{"formula": "monoclinic GeRhSc2Si(010) surface", "sg": "C2/m, no. 12", "case": "d_slab = 8.0 Å", "xc": "MACE-MPA-0 (machine-learned potential)", "surface energy σ [J m-2]": 1.65}